First-principles data

polar orthorhombic (space group No. 29) ZrO2 with Al on 6.25% of cation sites, compensating V_O on 1.56% and uncompensated V_O on 1.56% of O sites, fully relaxed, one Zr30Al2O62 SQS, uniform shift-across (SA) switching path through Pbcm, O passing through the cation planes | DFT (LDA) (remark: not checked against measurements) | polarisation switching barrier: 123.4 meV per formula unit | ΔE(reversed − initial), same dopant site occupancy: 35.1 meV per formula unit | spontaneous polarisation along c, taken as half the switched charge: 70.3 μC/cm²
wurtzite Al0.67Sc0.33N with Ca on 4.17% of the cation sites and O on 4.17% of the anion sites, stress-free, one quasi-random Al30Sc16Ca2N46O2 cell, uniform polarization reversal through the layered hexagonal structure | DFT-r2SCAN (remark: not checked against measurements) | polarisation switching barrier: 100.0 meV per formula unit | ΔE(reversed − initial), same dopant site occupancy: 4.5 meV per formula unit | spontaneous polarisation along c, taken as half the switched charge: 102.4 μC/cm²
GaN (wurtzite), Er content 8.33% of cation sites, fully relaxed, one Ga44Er4N48 SQS, uniform switching through the layered hexagonal (P6_3/mmc) structure | HSE06 on r2SCAN+rVV10 geometries (remark: not checked against measurements) | polarisation switching barrier: 419.8 meV per formula unit
polar o-Hf0.5Zr0.5O2 with 12.5% of the cations replaced by Sn, fully relaxed, one Hf14Zr14Sn4O64 SQS, uniform shift-across (SA) switching path through Pbcm, O passing through the cation planes | DFT (LDA) (remark: not checked against measurements) | polarisation switching barrier: 144.6 meV per formula unit | ΔE(reversed − initial), same dopant site occupancy: 0.7 meV per formula unit | spontaneous polarisation along c, taken as half the switched charge: 69.7 μC/cm²